Calculated properties

monoclinic TiAu4Ag (space group No. 12) by SevenNet-0 (machine-learned potential) → minimum optical phonon frequency ω_min at the Γ point (imaginary modes negative) 21.02 cm⁻¹
trigonal AuSbAs (space group No. 156) by SevenNet-l3i5 (machine-learned potential) → minimum optical phonon frequency ω_min at the Γ point (imaginary modes negative) 28.66 cm⁻¹